{"formula": "a-S72As19Ge9", "xc": "r2SCAN+rVV10", "remark": "a learned potential made the glass", "volumetric mass density [g/cc]": 2.715, "Young's modulus E [GPa]": 12.722, "mean coordination number (MCN)": 2.367, "mean bond length ⟨d⟩ [Å]": 2.221, "formation energy per atom [eV atom⁻¹]": -0.090}
{"formula": "a-Se68Ge18Ga14", "xc": "r2SCAN+rVV10", "remark": "a learned potential made the glass", "density d [g/cc]": 4.28}
{"formula": "a-Se44Ge33As23", "xc": "r2SCAN+rVV10", "remark": "a learned potential made the glass", "volumetric mass density [g/cc]": 4.616, "Young's modulus E [GPa]": 26.836, "mean coordination number (MCN)": 2.890, "mean bond length ⟨d⟩ [Å]": 2.434, "formation energy per atom [eV atom⁻¹]": -0.091}
{"formula": "a-Te41Se36As23", "xc": "r2SCAN+rVV10", "remark": "a learned potential made the glass", "density d [g/cc]": 5.04}
{"formula": "a-HfO2-MgO-Al2O3 (molar ratio 87.2:10.3:2.6)", "xc": "r2SCAN+rVV10", "remark": "a learned potential made the glass", "volumetric mass density [g/cc]": 8.935, "Young's modulus E [GPa]": 156.811, "average number of nearest neighbors per cation": 6.284, "mean bond length ⟨d⟩ [Å]": 2.095, "formation energy per atom [eV atom⁻¹]": -3.661}
{"formula": "Fe53Co31B16 metallic glass", "xc": "r2SCAN", "remark": "a learned potential made the glass", "density d [g/cc]": 7.78}
{"formula": "a-Te58Ge21Se21", "xc": "r2SCAN+rVV10", "remark": "a learned potential made the glass", "volumetric mass density [g/cc]": 5.197, "Young's modulus E [GPa]": 20.219, "mean coordination number (MCN)": 2.513, "mean bond length ⟨d⟩ [Å]": 2.616, "formation energy per atom [eV atom⁻¹]": 0.001}
{"formula": "a-Si0.58Al0.42O1.35N0.3", "xc": "r2SCAN+rVV10", "remark": "a learned potential made the glass", "density d [g/cc]": 2.73}
{"formula": "a-Se69As31", "xc": "r2SCAN+rVV10", "remark": "a learned potential made the glass", "density d [g/cc]": 4.39}
{"formula": "a-Hf0.62Zr0.38O2", "xc": "r2SCAN+rVV10", "remark": "a learned potential made the glass", "volumetric mass density [g/cc]": 7.869, "Young's modulus E [GPa]": 141.390, "average number of nearest neighbors per cation": 6.448, "mean bond length ⟨d⟩ [Å]": 2.116, "formation energy per atom [eV atom⁻¹]": -3.695}
{"formula": "a-SnO2-In2O3-HfO2 (molar ratio 46.3:22:31.7)", "xc": "r2SCAN+rVV10", "remark": "a learned potential made the glass", "volumetric mass density [g/cc]": 7.418, "Young's modulus E [GPa]": 117.637, "average number of nearest neighbors per cation": 5.889, "mean bond length ⟨d⟩ [Å]": 2.110, "formation energy per atom [eV atom⁻¹]": -2.292}
{"formula": "Zr71Ta19Cu10 metallic glass", "xc": "r2SCAN", "remark": "a learned potential made the glass; some cells are partly ordered", "density d [g/cc]": 8.25}